(311)-oriented fcc gold surface, 6.2 Å thick film by r2SCAN+D4 → DOS near E$_{F}$ (about ±0.2 eV) 0.285 states/eV per atom
β-Ag2Te in P21/c, (001) surface, 15.2 Å film by DFT-PBEsol → work function 4.19 eV